Zr5Sb3P [P63/mcm], neutral Sb vacancy, 36-atom cell, from the pure elements by BEEF-vdW (remark: doubtful: it includes the strain energy of another functional's geometry) → formation energy 3.0 eV
La2MnZnN [P4/mmm], neutral Zn-on-La antisite, 30-atom cell, from the pure elements by HSE06 (remark: doubtful: it includes the strain energy of another functional's geometry) → formation energy 2.5 eV
Ag2RhCl6 [R-3], neutral missing Ag atom, 36 atoms per supercell, pure elements as reference by r²SCAN (remark: doubtful: it includes the strain energy of another functional's geometry) → formation energy 1.3 eV
Ti2Ir6B [Fm-3m], neutral missing Ir atom, 36 atoms per supercell, pure elements as reference by MACE-MPA-0 (machine-learned potential) → formation energy 2.1 eV
Ga2TeSe, neutral Ga-on-Te antisite in a sheet, 32 atoms per supercell, pure elements as reference by PBEsol → formation energy 2.3 eV
In3AlSb4 [Pm], neutral Al vacancy, 32-atom cell, from the pure elements by PET-OMat-S+D3(BJ) (machine-learned potential) → formation energy 1.9 eV
InAlP2 [Aem2], neutral missing P atom (next to 2 Al and 2 In), 32 atoms per supercell, pure elements as reference by HSE06 (remark: doubtful: it includes the strain energy of another functional's geometry) → formation energy 3.6 eV
In2B2PAs3 [Cm], neutral As-on-B antisite (site 1 of 2), 32-atom cell, from the pure elements by PET-OMat-S (machine-learned potential) → formation energy 0.1 eV